First-principles data

Within DFT (PBEsol), a single Nb adatom on Al(111) (remark: the same calculation in r2SCAN+rVV10 missed its lab check on barriers; functionals disagree on its spin) is found to have a hopping diffusion barrier in the easiest direction of 0.113 eV and a barrier for exchange with a surface atom of 0.479 eV.